DFT results

Formula & Case & Functional & Remark & Total spin population on the H atoms [electrons] & Total spin population on the Mg atoms [electrons] & Total spin population on the O atoms [electrons] \\
\hline
MgO & H interstitial defect (H_i), charge 0, spin 1/2, about Td symmetry & r2SCAN on HSE06 geometries & this charge is never the stable one & 0.49 & 0.03 & 0.48 \\